DFT results

With r²SCAN, we obtain for a Pb-on-K substitution in rhombohedral perovskite NbKO3 (on 1 of 7 sublattice sites) a lattice constant a of 5.664 Å, a lattice constant c of 6.942 Å, a mean distance from the doped site to its 12 nearest neighbours of 2.808 Å and a change in volume per atom of -1.169 %.
Calculations on a neutral Si vacancy (site 11 of 11) in Sn2GeSi11 (Cm) (periodic cell with 42 atoms) with optPBE-vdW (remark: doubtful: the moment doesn't fit the electron count, so bands are partly filled on this k-mesh) yield a net spin moment of the cell of 1.094 μB and a largest spin moment on one atom of 0.089 μB.